According to PBEsol, a superlattice of alternating (100) layers of anatase TiO2 and ZrO2 (3 and 1 cation planes in turn, stress-free, space group P21/m, the ideal anatase cell's axes) (remark: the same calculation in PBEsol on the r2SCAN+rVV10 structure missed its lab check) has an aa component of the electronic dielectric tensor of 6.22, an ε_∞ (E ∥ b) of 6.11 and an ε^∞_cc of 5.70.
At the LDA level, La/Na co-substituted Sr4Ti3O10 (Ruddlesden-Popper phase, 2 La and 2 Na replacing Sr in 2 f.u.) (lowest arrangement found, stress-free, space group Pc, the ideal Ruddlesden-Popper cell's axes a ≤ b) (remark: the same calculation in PBEsol on the r2SCAN+rVV10 structure missed its lab check; the Ruddlesden-Popper cell can't hold tilts that may lower it; its symmetry isn't settled) shows an aa component of the electronic dielectric tensor of 5.59, an ε_∞ (E ∥ b) of 5.59 and an ε^∞_cc of 5.06.